First-principles data

When Sc2Au2Ga [P4/mbm] is calculated with r²SCAN, the nearest neighbours (Sc–Au) is 2.73 Å and the nearest neighbours (Au–Ga) is 2.91 Å.
We ran r²SCAN on CuPd₄Mg [C2/m, #12] and found that its nearest neighbours (Pd–Cu) is 2.61 Å and its nearest neighbours (Mg–Pd) is 2.63 Å.
When Rh3PtSn [P-1] is calculated with r²SCAN, the nearest neighbours (Rh–Pt) is 2.68 Å, the nearest neighbours (Rh–Sn) is 2.69 Å and the nearest neighbours (Rh–Rh) is 2.73 Å.
We ran r2SCAN+rVV10 on C₈H₁₁FN₆O₇ [Cc, #9] and found that its nearest neighbours (C–F) is 1.34 Å and its nearest neighbours (C–C) is 1.35 Å.